DFT results

Q: What does DFT (LDA) give for the (001) surface of Ba2NiO4 in I4/mmm (6.4 Å film) (remark: doubtful: it includes the strain energy of another functional's geometry)?
A: The surface energy is 0.42 J/m².

Q: What does hybrid DFT (HSE06) give for orthorhombic Cu3BiSe4 in Pmn21 (remark: doubtful: it includes the strain energy of another functional's geometry)?
A: The energy of formation is -0.20 eV per atom.